Simulation summary

According to r²SCAN, a substitutional Sn atom paired with a substitutional C atom in diamond cubic silicon (charge 0, C3v symmetry, local vibrational mode: the highest of 2, 2-fold degenerate) has a fractional contribution of the defect's carbon atom to the kinetic energy of the mode of 0.81, a kinetic energy fraction of the mode localised on the largest contributor of the 3 Si neighbours at 1.98 Å from the defect C of 0.06, a 2nd largest fractional contribution to the mode kinetic energy among the 3 Si neighbours 1.98 Å away from the C of the defect of 0.06 and a kinetic energy fraction of the mode localised on the 3rd largest contributor of the 3 Si neighbours at 1.98 Å from the defect C of 0.06.